{"formula": "bare rutile GeO2(110)", "case": "ordered monolayer of the thiol C4H10S (R-SH → RS* + H*, R = butyl, H* on a surface anion), 4.2 molecules per nm², 3 per cell", "xc": "BEEF-vdW on rev-vdW-DF2 geometries", "remark": "not checked against measurements; sensitive to the slab's thickness; not every molecule is bonded to the surface; protons moved, so the layer isn't quite the equation's product", "grafting energy per molecule from the vapour onto the ungrafted surface (favourable when negative) [eV]": -1.08}
{"formula": "non-crystalline Ga2O3", "case": "Ga atom (with a share of the trapped electrons; neighbours O at 1.87, 1.94 and 1.98 Å; nearest metal Ga at 2.43 Å; 1.41 Å from the defect) at an O vacancy (charge 0; the missing O was bonded to 3 Ga; nearest metals Ga at 1.4 Å, Ga at 1.6 Å, Ga at 2.3 Å, Ga at 3.1 Å and Ga at 3.6 Å)", "xc": "HSE06 ΔSCF on r2SCAN geometries", "remark": "not checked against measurements; a learned potential made the glass", "ΔBE(Ga 2p) relative to the Ga mean in the defect-free film [eV]": -0.03}
{"formula": "Zr(CH3)Cl3* + H* → ZrCl3* + CH4* on Al-terminated D0₂₃-ZrAl3(110)", "xc": "optB88-vdW//rev-vdW-DF2", "remark": "this method puts whole depositions too far uphill", "reaction energy with each species adsorbed separately [eV]": 0.35}
{"formula": "hafnon (hafnium silicate)", "case": "nearest-neighbor F_{O}–Ti_{Hf} pair, charge -1, spin 1, about Cs symmetry, nucleus: F with 1 Si at 1.65 Å and 1 Hf at 2.24 Å, part of the defect, 2.75 Å from the atom with the most spin", "xc": "PBEsol on HSE06 geometries", "integrated spin magnetization in the atom's Voronoi volume [electrons]": 0.041}
{"formula": "zinc-blende ZnS", "sg": "No. 216", "case": "Si_{Zn} center", "xc": "DD-RSH-CAM", "upper limit of the stable charge-state range [e]": 2}
{"formula": "one Se atom on free-standing monolayer h-BN with a tetravacancy centred on a missing N (the N and its three neighbours) whose 6 edge atoms are O", "case": "at a site away from the opening", "xc": "r2SCAN+rVV10", "distance d from the membrane midplane [Å]": 2.12, "lateral offset from the center of the defect [Å]": 4.24, "shortest distance between the guest Se and the N atoms of the sheet [Å]": 2.05}
{"formula": "Ru(CO) adsorbed on Ru(10-15) precovered with 11.8 O per nm²", "case": "1.35 nm² cell", "xc": "rev-vdW-DF2", "remark": "the layer rearranges into a higher form than its reference, and a lower one may exist; the search may have missed a lower arrangement of the layer", "net QTAIM charge on the adsorbate [e]": 0.94, "adsorption-induced work function change [eV]": -0.22, "upper end of the adsorbate's harmonic vibrational spectrum [cm⁻¹]": 2011}
{"formula": "ordered Ga0.125Al0.875N", "sg": "No. 8", "case": "Ag_{Al} center, an ordered alloy, on the 2a site with 4 N neighbours at a mean 1.90 Å", "xc": "DD-RSH-CAM", "nearest-neighbour Ag–N distance, charge state +1 [Å]": 2.15, "Ag displacement from the ideal lattice site, charge state +1 [Å]": 0.01, "nearest-neighbour Ag–N distance, charge state 0 [Å]": 2.14, "Ag displacement from the ideal lattice site, charge state 0 [Å]": 0.06, "nearest-neighbour Ag–N distance, charge state -1 [Å]": 2.16, "Ag displacement from the ideal lattice site, charge state -1 [Å]": 0.01}
{"formula": "clean Cu(111)", "case": "surface Cu atom (bonded to H and 9 Cu; level with the adsorbate-free surface's top heavy atom; one of 3 alike) beside the adsorbed product of the step NMe2* → MeN=CH2* + H* (earlier: NMe2 is adsorbed alone), coverage 1.14 per nm²", "xc": "r2SCAN on r2SCAN+rVV10 geometries", "remark": "the product may have lower forms", "Q_Bader of Cu (ground state) [e]": 0.06, "Cu Bader charge (core-hole state, incl. hole charge) [e]": 0.55, "range of initial-state Cu 2p3/2 core-level shifts among like atoms (max − min) [eV]": 0.06}
{"formula": "rock-salt magnesium oxide", "case": "C_{O} center", "xc": "DD-RSH-CAM", "C displacement from the ideal lattice site, charge state +6 [Å]": 1.77}
{"formula": "a-InGaO (In:Ga = 1:1)", "case": "Ga atom (bonded to 4 O; 3.64 Å from the defect) at an O vacancy holding two H (charge 0; as two H on metals; the missing O was bonded to 3 Ga; nearest metals Ga at 1.6 Å, Ga at 2.1 Å, Ga at 2.4 Å, In at 3.3 Å and Ga at 3.4 Å)", "xc": "r2SCAN", "remark": "not checked against measurements; a learned potential made the glass; includes a lasting rearrangement of the glass; with the core hole its sign may differ", "initial-state Ga 1s core-level binding energy shift relative to the Ga average in the defect-free film [eV]": 0.38, "defect-induced initial-state shift in the Ga 1s binding energy of the same atom [eV]": 0.24}
{"formula": "reaction in which H2O2 oxidizes the Si-Si bond of the silicon model cluster Si(OH)3-SiH(SiH3)2 in water", "case": "3 further explicit waters, etchant at 1 mol/L, multistep oxidation", "xc": "PBE0-D3(BJ)/SMD//B3LYP-D4", "remark": "this method missed its lab check", "relative Gibbs energy of the pre-reactive complex (25 °C, separated reactants as zero) [kJ/mol]": 14.6, "ΔG of the first intermediate (adduct) vs. separated reactants at 25 °C [kJ/mol]": 73.7, "G(TS2) − G(separated reactants) for H transfer at 25 °C [kJ/mol]": 72.4, "Gibbs free energy change from the separated reactants to the second intermediate, an adduct, at 25 °C [kJ/mol]": 58.1, "Gibbs energy of the third transition state relative to the separated reactants (Si-O forms, Si-Si breaks, O-O breaks and 2 H transfers, 25 °C) [kJ/mol]": 88.0, "G(product complex) − G(separated reactants) at 25 °C [kJ/mol]": -494.9}
{"formula": "(Li, Zr)-codoped w-GaN with Li on 8.33% and Zr on 16.7% of cation sites", "case": "stress-free, one quasi-random Ga36Zr8Li4N48 cell", "xc": "r2SCAN+rVV10", "effective coordination number around Ga": 3.9, "mean bond length around Ga [Å]": 1.951, "effective coordination number around Zr": 4.0, "mean bond length around Zr [Å]": 2.063, "effective coordination number around Li": 3.9, "mean bond length around Li [Å]": 2.069}
{"formula": "CoSi2 (cobalt disilicide)", "sg": "No. 225", "case": "migration of the antimony interstitial", "xc": "r2SCAN", "remark": "not checked against measurements; a lower, disordered structure isn't counted", "3D migration barrier [eV]": 2.38, "formation energy of the highest transition state for Sb migration, referenced to bulk Sb [eV]": 6.19}
{"formula": "surface-fluorinated monoclinic HfO2(001) bearing 7.6 bridging fluorine atoms per square nanometer", "case": "C atom (bonded to H and 3 F) of intact adsorbed CHF3, coverage 0.95 per nm²", "xc": "HSE06 ΔSCF on r2SCAN+rVV10 geometries", "remark": "not checked against measurements; one of several forms of this termination; the surface is metastable, as it has a lower form; less sure, as electrons probably drifted into a level that the hole pulls down", "ΔEb(C 1s) relative to the C site with bonds to H and 3 F in an isolated CHF3 molecule [eV]": -0.77}
{"formula": "Si(001)/SiO2/HfO2 stack", "case": "Si atom (bonded to 3 Si at 2.31 to 2.33 Å and 1 Sb at 2.54 Å; bonded to the added Sb; 2.1 Å into the Si from the Si/SiO2 interface at the channel's upper face) at a Si dangling bond (backed by two Si and one O) with Sb in place of the Si (charge 0; 0.3 Å into the Si from the Si/SiO2 interface at the channel's upper face) in a stack", "xc": "r2SCAN ΔSCF on HSE06 geometries", "remark": "atoms' shifts narrowly missed their lab check; one small model of the interface; the frozen core made Si's shifts 12% too large in test molecules", "Si 2p CLS vs. the average BE inside defect-free Si [eV]": -0.34}